First-principles data

formula; space group; case; functional; calculated bandgap energy [eV]
ZrSiN2O; Cc, No. 9; -; HSE03; 4.46
Li-Rh-Al compound LiRhAl2; Fm-3m, No. 225; (110) slab, 6.4 Å slab; PBE; 0.00
In2SeS; Cm; sheet, 1 layer; PBEsol+D3(BJ); 1.74
Pt2GeSi; -; (100) slab, ~7 Å thick, indexed on the ordered crystal's axes, outermost Ge replaced by Ta; HSE03; 0.00